First-principles data

Calculations on CsRh<sub>2</sub>Se<sub>2</sub>(103) (I4/mmm, #139) with GGA-PBE yield a work function Φ of 3.5 eV.
Calculations on BaGa<sub>2</sub>Ni(021) (Cmcm, #63) (spin polarization neglected) with r²SCAN yield a work function Φ of 2.7 eV.